Computed values

Crystal & Space group & Theory & Result \\
\hline
tetragonal Mo6 Nb1 Ti1 & P4/mmm & r2SCAN & formation energy from the elements -0.11 eV/atom \\
monoclinic Ag1 Cu1 Fe2 Pd6 & Cm & r2SCAN & mean atomic volume 14.4 Å3/atom \\